First-principles data

a mean-field microkinetic model on r2SCAN+rVV10//rev-vdW-DF2 (worse than guessing on published processes) gives thermal ALD of Ru on Ru(0001) from RuCl4, then HCOOH (doses: 10 Pa for 2 s then 100 Pa for 10 s, with 5 s purges) (remark: this model missed its lab check; the precursor may be bound too weakly, as this method favours another spin; no growth of Ru; that may be false, as this functional puts deposition too far uphill) a net Ru atom uptake per ALD cycle at 100 °C of 0.00 atoms/nm², a net Ru atom uptake per ALD cycle at 200 °C of 0.00 atoms/nm² and a net Ru atom uptake per ALD cycle at 300 °C of 0.096 atoms/nm².

a mean-field microkinetic model on r2SCAN+rVV10//rev-vdW-DF2 (worse than guessing on published processes) predicts that thermal ALD of RuSi on Ru/Si-terminated CsCl-type RuSi(110) from RuH2(PF3)4, then SiH4, then H2 (doses: 10 Pa for 2 s then 100 Pa for 10 s then 100 Pa for 10 s, with 5 s purges) (remark: this model missed its lab check; growth from the precursor alone may be false; no growth of RuSi; that may be false, as this functional puts deposition too far uphill) has a net Ru atom uptake per ALD cycle at 100 °C of 0.043 atoms/nm² and a net Si atom uptake per ALD cycle at 100 °C of 0.064 atoms/nm².